Simulation summary

DFT-HSE06 run on Y6WO12 (space group R-3, #148), H at an interstitial site finished: (0/+) level relative to the valence band maximum = 3.58 eV, donor ionization energy (0/+) = 0.96 eV, acceptor ionization energy (−/0) = 3.74 eV, (−/0) level's depth below the conduction band minimum = 0.80 eV
DD-RSH-CAM run on Ca5Ge3O11 (space group P-1, #2), O vacancy defect, 2i site at (0.29, 0.99, 0.1) (remark: further charges may be stable) finished: (0/2+) level relative to the valence band maximum = 4.56 eV, (0/2+) level's depth below the conduction band minimum = 2.59 eV